Q: What does r2SCAN+rVV10 give for the (11-20) face of 4H-SiC, initially bare, after uptake of 7.5 S per square nanometre (1.07 nm^2 surface supercell) (remark: this method missed its lab check on level shifts)?
A: The valence band maximum of the slab's upper half relative to vacuum is -5.77 eV and the conduction band edge of the slab's upper half on the absolute (vacuum) scale is -3.83 eV.

Task: estimate the r2SCAN+rVV10 result for Pca2₁ ZrO<sub>2</sub> with 6.25% Ho on cation sites, compensated by vacancies on 1.56% of O sites (σ = 0, Zr<sub>30</sub>Ho<sub>2</sub>O<sub>63</sub> SQS (one configuration), homogeneous P reversal through P4_2/nmc).
Answer: mean anion displacement relative to the cations 0.530 angstrom and path-averaged dynamical charge of the anion -1.97 e